Computed values

LAK on r2SCAN geometries run on amorphous InGaZnO4 of low density (5.24 g/cm³), O atom (bonded to 2 In, 1 Ga and 1 Zn; 2.69 Å from the defect) at an O vacancy (charge 0; the missing O was bonded to 2 In and 2 Zn; nearest metals In at 2.1 Å, In at 2.1 Å, Zn at 2.5 Å, Zn at 2.6 Å and Ga at 3.7 Å) (remark: such values missed their lab check; a learned potential made the glass; includes a lasting rearrangement of the glass) finished: ¹⁷O quadrupolar coupling constant C_Q = 2.87 MHz